Compound  Symmetry  Case  Method  Remark  E_surf [J m-2]
hafnium silicon selenide (HfSiSe)  No. 129  (100) slab, 3.6 Å film  PBEsol  doubtful: it includes the strain energy of another functional's geometry  1.48
WMoSi4  C2/m  (100) surface, 11.7 Å film  PBE  doubtful: it includes the strain energy of another functional's geometry  2.43
Ti4O5  No. 87  (100) slab, 13.3 Å film  CHGNet 0.3.0 (machine-learned potential)  -  0.52
TaWN2  No. 26  (010) slab, 17.5 Å film  PW91  doubtful: it includes the strain energy of another functional's geometry  2.45
CdZnSe2  No. 156  (11-20) slab, 10.3 Å film  Stillinger-Weber (force field)  -  0.83
K2Zn6O7  No. 136  (110) slab, 7.7 Å film  PBEsol  -  0.99
In3AsSb2  No. 44  (010) slab, 13.8 Å film  PBE+D3  -  0.50
alpha-niobium hemicarbide  No. 62  (100) slab, 16.3 Å film  optB88-vdW  doubtful: it includes the strain energy of another functional's geometry  3.21
rutile-type ruthenia  -  (100) slab, 4.5 Å film  AM05  doubtful: it includes the strain energy of another functional's geometry  1.63
molybdenum mononitride (MoN)  No. 194  (10-10) slab, 4.9 Å film  BLYP  doubtful: it includes the strain energy of another functional's geometry  1.45
InBi  F-43m  (110) surface, 12.1 Å film  WC  -  0.36
CaHgSb  No. 189  (10-10) slab, 6.9 Å film  PET-OMAD-S (machine-learned potential)  -  0.49